DFT results

Q: What does LDA+SOC give for In3La (space group Pm-3m)?
A: The computed electronic band gap is 0.00 eV.
In experiments on it, the band gap is 0 eV (AuCu3 type, a metal, no gap).

Task: estimate the optB88-vdW result for Fe3NiB4 (space group Pm) (+2.4% biaxial strain in the (010) plane, other dimensions held).
Answer: computed electronic band gap 0.00 eV

Task: estimate the HSE06@PBE result for rhombohedral molybdenum disulfide (-0.5% biaxial strain in the (0001) plane).
Answer: computed electronic band gap 1.25 eV

Q: What does rev-vdW-DF2 give for hcp palladium (space group P6_3/mmc) (-2% biaxial strain in the (10-10) plane)?
A: The computed electronic band gap is 0.00 eV.
When unstrained Pd (Fm-3m) is measured, the band gap is 0 eV (a metal, no gap).